With CHGNet 0.3.0 (machine-learned potential), we obtain for Ag2Cu2AlInGa2Se4Te4 (C2, #5) (+2% biaxial strain in (100), no Poisson relaxation) a total energy per atom referenced to zero strain of 6.150 meV/atom and a mean biaxial stress (tension positive) of 1.666 GPa. Calculations on RbKC2O2 (Cmcm) (+3% uniaxial strain along [010], other dimensions held) with DFT-r2SCAN yield a total energy per atom referenced to zero strain of 3.513 meV/atom and a longitudinal stress in uniaxial tension (+) or compression (−) of 2.284 GPa. With SevenNet-l3i5 (machine-learned potential), we obtain for Sr2YScAg4Zn4 (C2/m, #12) ([001], [010] shear strain component = +2.25%) a total energy per atom referenced to zero strain of 0.727 meV/atom and a shear component of the stress tensor of 0.442 GPa. Calculations on ZnPo (P63mc) (+1% biaxial strain in the (0001) plane) with r2SCAN+SOC yield a total energy per atom referenced to zero strain of 1.569 meV/atom and a mean biaxial stress (tension positive) of 0.764 GPa. With DFT-PBEsol, we obtain for wurtzite-stannite Ag2HgSnSe4 (uniaxially strained by +1% along [010]) a total energy per atom referenced to zero strain of 0.313 meV/atom and a longitudinal stress in uniaxial tension (+) or compression (−) of 0.376 GPa. With SevenNet-l3i5 (machine-learned potential), we obtain for CuAgBiF8 (Cm) (-2.25% uniaxial strain along [100]) a total energy per atom referenced to zero strain of 0.472 meV/atom and a longitudinal stress in uniaxial tension (+) or compression (−) of -0.430 GPa. With DFT-PBEsol, we obtain for Li6PO5I (F-43m, #216) (+1% equibiaxial strain in (001)) a total energy per atom referenced to zero strain of 0.765 meV/atom and a mean biaxial stress (tension positive) of 1.120 GPa. Calculations on SrCaY4O8 (Amm2, #38) (+2.4% equibiaxial strain in (001)) with DFT-r2SCAN yield a total energy per atom referenced to zero strain of 11.38 meV/atom and a mean biaxial stress (tension positive) of 5.275 GPa. Calculations on Pd3Au3In2 (Pmmm, #47) (uniaxially strained by -1% along [001]) with DFT-r2SCAN yield a total energy per atom referenced to zero strain of 0.402 meV/atom and a longitudinal stress in uniaxial tension (+) or compression (−) of -0.590 GPa. Calculations on Mg3BN3 (P4/mmm, #123) (ε = +1.5% along [001], all other strain components zero) with MS1 yield a total energy per atom referenced to zero strain of 1.830 meV/atom and a longitudinal stress in uniaxial tension (+) or compression (−) of 4.092 GPa. With DFT-PBEsol, we obtain for SrLu2HfO6 (R-3, #148) (+1% equibiaxial strain in (0001)) a total energy per atom referenced to zero strain of 2.551 meV/atom and a mean biaxial stress (tension positive) of 3.028 GPa. With PET-OMAD-S (machine-learned potential), we obtain for Ti2MoGe2Si4 (C222, #21) (+0.75% equibiaxial strain in (100)) a total energy per atom referenced to zero strain of 1.606 meV/atom and a mean biaxial stress (tension positive) of 2.467 GPa. With PET-OMat-S (machine-learned potential), we obtain for Zr3Ga3Al2 (Pmmm, #47) (-0.75% equibiaxial strain in (100)) a total energy per atom referenced to zero strain of 1.171 meV/atom and a mean biaxial stress (tension positive) of -1.388 GPa. With PET-OMAD-S (machine-learned potential), we obtain for double perovskite Sr2AlTaO6 (+1% equibiaxial strain in (110)) a total energy per atom referenced to zero strain of 2.579 meV/atom and a mean biaxial stress (tension positive) of 3.463 GPa. With PET-MAD-S 1.6 (machine-learned potential), we obtain for Pd2Pt6Si (Immm, #71) (uniaxially strained by -0.5% along [010]) a total energy per atom referenced to zero strain of 0.142 meV/atom and a longitudinal stress in uniaxial tension (+) or compression (−) of -0.632 GPa. With PET-OMAD-S (machine-learned potential), we obtain for HgZnSeTe (Pmn21) (-0.5% uniaxial strain along [100]) a total energy per atom referenced to zero strain of 0.098 meV/atom and a longitudinal stress in uniaxial tension (+) or compression (−) of -0.225 GPa. With PET-OMat-S (machine-learned potential), we obtain for La4ZnCdAs8 (I-42m, #121) (uniaxially strained by +1.5% along [100]) a total energy per atom referenced to zero strain of 1.804 meV/atom and a longitudinal stress in uniaxial tension (+) or compression (−) of 1.520 GPa. Calculations on Sc2GeAt2 (R-3m, #166) (-1% equibiaxial strain in (0001)) with r2SCAN+D3(BJ) yield a total energy per atom referenced to zero strain of 2.204 meV/atom and a mean biaxial stress (tension positive) of -1.059 GPa. Calculations on Ni2GeS4 (Fd-3m, #227) (-3% equibiaxial strain in (001)) with vdW-DF3-opt1 (remark: doubtful) yield a total energy per atom referenced to zero strain of 3.167 meV/atom. With DFT-r2SCAN, we obtain for CuCo5 (Cmmm, #65) (+2.25% biaxial strain in (100), no Poisson relaxation) (remark: doubtful) a total energy per atom referenced to zero strain of 14.24 meV/atom. With PET-OMAD-S (machine-learned potential), we obtain for HfGeSi2O8 (P3, #143) (+0.8% equibiaxial strain in (0001)) a total energy per atom referenced to zero strain of 0.312 meV/atom and a mean biaxial stress (tension positive) of 0.334 GPa. With PET-OMat-S (machine-learned potential), we obtain for FePtNi4 (C2/m) (+1.8% shear strain between [001] and [010]) a total energy per atom referenced to zero strain of 1.553 meV/atom and a shear component of the stress tensor of 2.344 GPa. With PET-MAD-S 1.6 (machine-learned potential), we obtain for Rh5Sn3 (Cmmm, #65) (-3.6% equibiaxial strain in (001)) a total energy per atom referenced to zero strain of 30.16 meV/atom and a mean biaxial stress (tension positive) of -9.046 GPa. With DFT (LDA), we obtain for Li2RhGa (F-43m, #216) (+2.4% equibiaxial strain in (001)) (remark: doubtful) a total energy per atom referenced to zero strain of 4.944 meV/atom.